* Pbcn-phase HfO$_2$ with Si substituting 6.25% of the cations, coherent with the (111) plane of the polar phase at +1% biaxial strain, in its own most stable orientation, one SQS supercell (Hf$_{30}$Si$_2$O$_{64}$): r2SCAN+rVV10 (remark: not checked against measurements) pseudocubic short-axis length 4.945 angstrom, intermediate pseudocubic lattice constant 5.108 angstrom, long-axis lattice parameter of the pseudocubic cell 5.489 angstrom
* monoclinic (P21/c) ZrO2 with Sr on 9.38% of the cation sites and compensating vacancies on 4.69% of the O sites, stress-free, one quasi-random Zr29Sr3O61 cell: PBEsol (remark: not checked against measurements) pseudocubic short-axis length 5.186 angstrom, intermediate pseudocubic lattice constant 5.216 angstrom, long-axis lattice parameter of the pseudocubic cell 5.343 angstrom